First-principles data

* Bi4TeSe3S2 (Cm): PET-MAD-S 1.6+D3(BJ) (machine-learned potential) formation energy from the elements -0.45 eV per atom
* Hf3TiAs4 (P3m1): r2SCAN meta-GGA formation energy from the elements -1.14 eV per atom
* SnGeAs4Te8 (C2/m): rev-vdW-DF2 formation energy from the elements -0.06 eV per atom
* CuZn3Ga intermetallic (Cmcm): MS1 (remark: doubtful: it includes the strain energy of another functional's geometry) formation energy from the elements -0.04 eV per atom